DFT results

| Compound | Space group | Case | Method | Remark | Substitution energy E_sub [eV] |
|---|---|---|---|---|---|
| orthorhombic Pb6Sn2S7Se | Pmmm | In_Sn, 1 out of 4 | SevenNet-0 (machine-learned potential) | - | -0.06 |
| rhombohedral InAlAsSb | R3m | Ge_Al, 1 out of 7 | r2SCAN meta-GGA | - | 1.60 |
| triclinic Pt5S2Se6Te2 | P1 | Sb_Te (site 1 of 2), 1 out of 4 | r²SCAN+D3(BJ) | - | 0.05 |
| D024 TiPd3 | P63/mmc | In_Pd (site 2 of 2), 1 out of 36 | HSE06 hybrid DFT | - | 0.82 |
| Mo2Ir3Rh3 | P-6m2 | Cu substituting for Ir, 1 in 9 | PET-OMat-S (machine-learned potential) | - | 1.02 |
| cubic RhPtSi | F-43m | Au_Pt, 1 out of 8 | r2SCAN meta-GGA | - | 1.13 |
| γ-Ba4Ta2O9 | P63/m | Sc_Ta, 1 out of 4 | BEEF-vdW | - | 4.15 |
| tetragonal La2Pd3CuAl4 | P-4m2 | Ni_Pd (4-fold site), 1 out of 12 | r²SCAN+rVV10 | - | 0.93 |
| MgCu2SiS4 | Pmn21 | Pd substituting for Si, 1 in 4 | MACE-MPA-0 (machine-learned potential) | - | 2.72 |
| ScOF | Fddd | Ti substituting for Sc, 1 in 8 | MACE-MPA-0 (machine-learned potential) | - | 1.98 |
| Ti3Sn | Pm-3m | As substituting for Ti, 1 in 24 | SG4 | doubtful: it includes the strain energy of another functional's geometry | -0.94 |
| tetragonal In8N3As5 | I-4m2 | Sb_As (site 2 of 2), 1 out of 10 | r2SCAN meta-GGA | - | 1.00 |
| orthorhombic MgCd2SSe2 | Imm2 | As_Se, 1 out of 10 | SevenNet-l3i5 (machine-learned potential) | - | 1.70 |
| monoclinic SrBi2O4 | C2/m | Lu_Sr, 1 out of 4 | r²SCAN+D3(BJ)-ATM | - | -0.56 |
| orthorhombic CsNa2F3 | Immm | S_F (6-fold site), 1 out of 15 | HSE06 hybrid DFT | - | 5.29 |
| 2H-BaNiO3 | P63/mmc | Rh substituting for Ni, 1 in 6 | DFT-LDA | doubtful: it includes the strain energy of another functional's geometry | 0.55 |